Computed values

ωB97M-V//r2SCAN+rVV10 gives octafluorocyclobutane adsorbed on amorphous SiO2 with 4.1 OH per nm² (adsorbed without dissociation, 0.69/nm²) (remark: the same calculation in r2SCAN+rVV10 missed its lab check; one small patch, and a learned potential made the glass; the surface is metastable, as it has a lower form) an electronic adsorption energy ΔE_ads, exothermic negative of -0.61 eV.

ωB97M-V//r2SCAN+rVV10 gives BF₃ on Si(111) whose top Si atoms each carry one H (adsorbed without dissociation, 0.87/nm²) (remark: not checked against measurements) an electronic adsorption energy ΔE_ads, exothermic negative of -0.17 eV.